| compound | space group | system | method | remark | result |
|---|---|---|---|---|---|
| EuAgTeF | P4/nmm, No. 129 | +3% uniaxial strain along [110] | mBEEF | - | average volume per atom 22.7 Å3/atom |
| YHfPt2 | P4/mmm, No. 123 | - | PBEsol | - | formation energy from the elements -1.06 eV per atom |
| Ta6MoW4Ir | Imm2, No. 44 | - | HISS | - | N(E) within ~0.4 eV of EF 0.413 states/eV per atom |
| Ti4RuAu | P4/mmm, No. 123 | +3.6% uniaxial strain along [001] | HSE06 | - | N(E) within ~0.2 eV of EF 0.377 states/eV per atom |
| Y3Zn2Ga | P-3m1, No. 164 | +1.6% biaxial strain in the (0001) plane | rev-vdW-DF2 | - | N(E) within ~0.2 eV of EF 0.926 states/eV per atom |
| Ru2Te3 | R-3 | - | PBEsol | - | formation energy from the elements -0.12 eV per atom |
| Zr2TaMn3 | P4/mmm | +1.6% uniaxial strain along [001] | PBEsol | - | strain averaged over the two transverse directions -0.389 % |
| B2AsBi | R3m | - | r2SCAN+SOC | - | average volume per atom 17.0 Å3/atom |
| wurtzite CdO | P63mc | +1% uniaxial strain along [11-20] | PET-OMat-S (machine-learned potential) | - | minimum optical phonon frequency ω_min at the Γ point (imaginary modes negative) 64.92 cm-1 |
| Ru3Si2B2 | Cmmm, No. 65 | - | PBEsol | without LO-TO splitting | highest optical phonon frequency at Γ 1000 cm-1 |
| C2H9N4Te4P | Cc | - | rVV10 | - | formation energy from the elements -0.01 eV per atom |
| CrPd2Ag6 | C2/m, No. 12 | - | MACE-MPA-0 (machine-learned potential) | - | Hill-averaged shear modulus GH 34.78 GPa; polycrystalline Young's modulus (Hill) 93.41 GPa; Poisson's ratio (Hill) 0.343; isotropic aggregate VP 3.843 km s⁻¹; transverse sound velocity vt of the polycrystalline aggregate 1.879 km s⁻¹; Debye temperature ΘD from the average sound velocity 244.0 K |